Calculated properties

## antifluorite potassium hexachloroplatinate (space group Fm-3m, No. 225), holes in the valence band
HSE06 + SOC results
maximum S²σ/τ at 300 K: 16 ×10¹⁰ W/(m K² s)
maximum S²σ/τ at 600 K: 23 ×10¹⁰ W/(m K² s)
maximum S²σ/τ at 900 K: 27 ×10¹⁰ W/(m K² s)

## palmierite-type strontium phosphate, temperature: 300 K
DFT-r2SCAN results
4ph percentage of the scattering rate of heat-carrying modes: 22
off-diagonal contribution to lattice thermal conductivity in percent: 16

## vertical GaTe/PbI2 heterostructure of monolayers
r2SCAN+rVV10 results
interface dipole potential step: 0.024 eV

## monoclinic lithium orthoniobate (Li3NbO4) (space group P2/c, No. 13), niobium-on-lithium antisite defect (Nb_Li), 2e Wyckoff site, (x, y, z) = (0, 0.09, 0.25)
r2SCAN with HSE06 band edges results
remark: further charges may be stable
(0/1-) thermodynamic transition level above the valence band edge: 4.47 eV
(0/1-) thermodynamic transition level below the conduction band edge: 1.01 eV
(1-/2-) thermodynamic transition level above the valence band edge: 5.00 eV
(1-/2-) thermodynamic transition level below the conduction band edge: 0.48 eV

## triclinic magnesium pyrosulfate (MgS2O7) (space group P-1, No. 2), temperature: 300 K
DFT-r2SCAN results
phonon thermal conductivity in the a direction inside one 100 nm grain: 3.1 W m-1 K-1
lattice thermal conductivity along the b axis within a single 100 nm grain: 2.3 W m-1 K-1
κ_L ∥ c (within one 100 nm grain): 1.9 W m-1 K-1

## Sr6PdAu (space group R-3)
DFT-r2SCAN results
zz component of the Sr electric-field-gradient tensor in its principal axis system: -5.74 ×10²¹ V/m²
electric field gradient asymmetry η at the strontium nucleus: 0.27
Sr quadrupolar coupling magnitude: 42.3 MHz
highest pure quadrupole resonance frequency of strontium: 7.01 MHz
zz component of the Pd electric-field-gradient tensor in its principal axis system: 1.47 ×10²¹ V/m²
electric field gradient asymmetry η at the palladium nucleus: 0.00

## tetragonal Al2ZnGeN4 (space group I-42m, No. 121)
DFT-r2SCAN results
remark: signs depend on the cell's orientation
Pockels tensor component r41: -0.16 pm/V
Pockels tensor component r63: -0.11 pm/V

## monoclinic Pt6Pd2Ni (space group C2/m, No. 12)
DFT-r2SCAN results
avg. Bader charge (Ni): 0.59 e
avg. Bader charge (Pd): 0.11 e
avg. Bader charge (Pt): -0.13 e

## cubic Nb3SrBa4O12 (space group Im-3m, No. 229)
DFT-r2SCAN results
magnetic Curie temperature: 52 K
T_MFA: 100 K
Curie-Weiss temperature θ_CW: 100 K
magnon bandwidth W: 304 meV

## VAlB (space group Cmcm)
DFT-r2SCAN results
Curie-Weiss temperature θ_CW: 36 K

## Sc4FeCu (space group P4/mmm)
r2SCAN + SOC results
MAE per unit volume: -0.033 MJ/m³
magnetic anisotropy energy (MAE): -0.024 meV per magnetic atom

## rhombohedral Ga2Co15Ce2 (space group R-3m, No. 166)
r2SCAN + SOC results
MAE per unit volume: 0.40 MJ/m³
magnetic anisotropy energy (MAE): 0.036 meV per magnetic atom
magnetocrystalline anisotropy field μ₀H_A: 0.96 T
magnetic hardness parameter √(K/(μ₀M_s²)): 0.68
theoretical (BH)_max: 218 kJ/m³

## Cu2BeSnS4 (space group I-42m), Al on Sn's site
DFT-HSE06 results
(0/1-) thermodynamic transition level above the valence band edge: 0.08 eV
(0/1-) thermodynamic transition level below the conduction band edge: 1.07 eV

## tetragonal PdCu3K4F12 (space group P4_2/mmc, No. 131)
r2SCAN+U results
shortest Cu–F bond length: 1.89 Å
shortest Pd–F bond length: 2.07 Å
shortest K–F bond length: 2.86 Å

## monoclinic MnNiP2O7 (space group C2, No. 5), temperature: 300 K
r2SCAN+U results
b-direction phonon thermal conductivity k_ph: 1.7 W m-1 K-1
κ_ph ∥ c: 1.9 W m-1 K-1

## NaLa(SO4)2 (space group P-1), neutral S vacancy, site 2i at 0.4 0.8 0.82, S-rich
DFT-r2SCAN results
unrelaxed formation energy E_f: 14.61 eV
total moment difference (final − initial): 2 μB